Simulation summary

* TiVMo₂O₆ (R3): r2SCAN+U shifted to the HSE06 gap refractive index n (λ → ∞) 2.52, high-frequency relative permittivity 6.36, real refractive index (589 nm) 3.39, long-wavelength refractive-index anisotropy 0.013, birefringence (λ = 589 nm) 0.050, direct absorption onset at α = 1 μm⁻¹ 2.12 eV
* Pt₉InSb₂ (P4/mmm): r2SCAN bare Drude plasma energy 2.58 eV, minimum unscreened plasma energy over polarizations 2.11 eV, lowest plasmon energy 22.34 eV, solar-weighted absorptance of an optically thick sample 44 %, T_vis of a 10 nm film 10 %, spectral extent of optical hyperbolicity 0.00 eV